At the DD-r2SCANH with spin-orbit coupling level, orthorhombic Cs₂Rb₂PdTe₂Cl₂ (Cmcm) shows a bandgap difference (lowest direct − fundamental, DD-r2SCANH) of 0.95 eV.
At the DD-r2SCANH with spin-orbit coupling level, trigonal AlGeTe (P3̄m1) shows a bandgap difference (lowest direct − fundamental, DD-r2SCANH) of 0.21 eV.
At the DD-r2SCANH with spin-orbit coupling level, monoclinic AsSeS (C2) shows a bandgap difference (lowest direct − fundamental, DD-r2SCANH) of 0.21 eV.
According to DD-r2SCANH with spin-orbit coupling, pyrochlore lutetium digermanate has a bandgap difference (lowest direct − fundamental, DD-r2SCANH) of 0.20 eV.
According to DD-r2SCANH with spin-orbit coupling, rhombohedral zinc beryllium telluride (Zn₃BeTe₄) (R3m) has a bandgap difference (lowest direct − fundamental, DD-r2SCANH) of 0.00 eV.
According to DD-r2SCANH with spin-orbit coupling, Ra2MgMoO6 (Fm-3m) has a bandgap difference (lowest direct − fundamental, DD-r2SCANH) of 0.14 eV.
At the DD-r2SCANH with spin-orbit coupling level, tetragonal ordered GeTe₀.₄S₁.₆ (I4̄) shows a bandgap difference (lowest direct − fundamental, DD-r2SCANH) of 0.12 eV.
According to DD-r2SCANH with spin-orbit coupling, orthorhombic Ti₂GeO₆ (Pbcn) has a bandgap difference (lowest direct − fundamental, DD-r2SCANH) of 0.16 eV.